Simulation summary

Compound, Symmetry, System, Method, Remark, Result, measured
AgCu₄Al₅, "C2/m, monoclinic", "+3.6% uniaxial deformation along [010], cell otherwise fixed", PBEsol, -, mean density of states in a window of roughly ±0.2 eV centred on EF 0.218 states/eV per atom, -
Co, Fd-3m, -, r2SCAN, -, mean density of states in a window of roughly ±0.2 eV centred on EF 0.782 states/eV per atom; spin polarisation in the vicinity of the Fermi level -68.45 %; isotropic shear modulus μ (Hill approximation) 94.73 GPa; Hill-averaged Young's modulus 246.2 GPa; c11 300.0 GPa; c12 157.3 GPa, "Co (P63/mmc): shear modulus = 75 GPa; Co (hexagonal, P63/mmc): Young's modulus = 209 GPa"
TiWRu₂, "P4/mmm, tetragonal", -, MS2, -, mean density of states in a window of roughly ±0.2 eV centred on EF 0.652 states/eV per atom; average band velocity magnitude at EF 4.786 10⁵ m/s, -
V₂O₅, "Cmmm, orthorhombic", same cell size and shape as Ta₂O₅, PBE, -, mean density of states in a window of roughly ±0.2 eV centred on EF 0.357 states/eV per atom, -
PbSiSe3, R3m, -, LDA, -, mean density of states in a window of roughly ±0.2 eV centred on EF 0.233 states/eV per atom, -
NbVSi₂, "Immm, orthorhombic", -, PBEsol, -, mean density of states in a window of roughly ±0.2 eV centred on EF 0.623 states/eV per atom; average band velocity magnitude at EF 5.334 10⁵ m/s, -
SnGeS2TeSe, -, "sheet, +3% uniaxial strain in its plane, at right angles to a shortest lattice vector", PBE, -, mean density of states in a window of roughly ±0.2 eV centred on EF 0.265 states/eV per atom; ΔE vs. the undeformed cell 5.919 meV/atom; 2D uniaxial stress σ (positive in tension) 1.541 N/m, -
15R-SiC, -, -, PBEsol, -, mean density of states in a window of roughly ±0.2 eV centred on EF 0.151 states/eV per atom, -
SnOS, P4/nmm, -, r2SCAN, -, mean density of states in a window of roughly ±0.2 eV centred on EF 0.383 states/eV per atom, -
Sr2MnFeO6, P4/mmm, +1.6% biaxial strain in the (100) plane, PBE+D2, -, mean density of states in a window of roughly ±0.2 eV centred on EF 0.223 states/eV per atom; spin polarisation in the vicinity of the Fermi level 37.51 %; largest local spin magnetic moment μ_spin 2.838 μB, -
TiPtSi₂, "P2₁/m, monoclinic", -, WC, -, mean density of states in a window of roughly ±0.2 eV centred on EF 0.325 states/eV per atom, -
TaWN2, Pmm2, "+1% biaxial strain in the (010) plane, other dimensions held", PBE, -, mean density of states in a window of roughly ±0.2 eV centred on EF 0.398 states/eV per atom; average band velocity magnitude at EF 5.022 10⁵ m/s, -
MoTe₂, -, atomically thin sheet, LDA (VWN), doubtful, mean density of states in a window of roughly ±0.2 eV centred on EF 0.201 states/eV per atom, -
B2 TmCd, -, -, LDA, -, mean density of states in a window of roughly ±0.2 eV centred on EF 5.290 states/eV per atom; average band velocity magnitude at EF 0.711 10⁵ m/s; spin polarisation in the vicinity of the Fermi level -88.68 %; largest local spin magnetic moment μ_spin 1.226 μB, -
FeCr₂Se₄, "C2/m, monoclinic", (010)-plane biaxial strain: -1.5%, r2SCAN, -, mean density of states in a window of roughly ±0.2 eV centred on EF 0.833 states/eV per atom; ΔE vs. the undeformed cell 4.909 meV/atom; average in-plane stress (σxx + σyy)/2 (tensile > 0) -3.281 GPa, -
PtNiGeSi, "Pm, monoclinic", -, PBEsol, -, mean density of states in a window of roughly ±0.2 eV centred on EF 0.364 states/eV per atom, -
TaNb₃N₄, "Imm2, orthorhombic", -, PBEsol, -, mean density of states in a window of roughly ±0.2 eV centred on EF 0.197 states/eV per atom, -
GaSe, "P6₃/mmc, hexagonal", -, PBE+D3(BJ), -, mean density of states in a window of roughly ±0.2 eV centred on EF 0.280 states/eV per atom; average band velocity magnitude at EF 8.751 10⁵ m/s, -
Pb₂NbZrO₆, "P4/mmm, tetragonal", -, LAK, -, mean density of states in a window of roughly ±0.2 eV centred on EF 0.377 states/eV per atom, -
InGa₂As₂Sb, "P3m1, trigonal", (10-10)-plane biaxial strain: -1%, LDA, doubtful, mean density of states in a window of roughly ±0.2 eV centred on EF 0.028 states/eV per atom, -
YNi5, P6/mmm, +3% biaxial strain in the (0001) plane, TPSS, -, mean density of states in a window of roughly ±0.2 eV centred on EF 1.006 states/eV per atom; spin polarisation in the vicinity of the Fermi level -30.13 %; largest local spin magnetic moment μ_spin 0.361 μB, -
LuNi₂Si₂, "I4/mmm, tetragonal", same cell size and shape as ScNi₂Si₂, MS2, -, mean density of states in a window of roughly ±0.2 eV centred on EF 0.666 states/eV per atom, -
TaC, "P6₃/mmc, hexagonal", -, RPBE, -, mean density of states in a window of roughly ±0.2 eV centred on EF 0.423 states/eV per atom; average band velocity magnitude at EF 6.248 10⁵ m/s, -
AlCu, P63/mmc, -, r2SCAN+rVV10, -, mean density of states in a window of roughly ±0.2 eV centred on EF 0.225 states/eV per atom; average band velocity magnitude at EF 9.065 10⁵ m/s, -